DFT results

At the r2SCAN meta-GGA level, Nb₂Si₃C₅ (P3m1, #156) shows an electronic density of states near the Fermi level (within about 0.4 eV) of 0.328 states/eV per atom.
At the HSE06 hybrid DFT level, the (001) surface of K₂NaNbSe₄ (I4̄2m, #121) (film 10.9 angstroms in thickness) shows a surface formation energy of 0.24 J/m^2.
At the r2SCAN meta-GGA level, the (10-10) surface of Pt3SeTe5 (P31m) (12.1 Å film) shows a surface formation energy of 0.82 J/m^2.
At the HISS level, the (100) surface of Cd₃Zn₂S₂Te₃ (Imm2, #44) (film 4.3 angstroms in thickness) shows an ionization potential (IP) of 5.80 eV.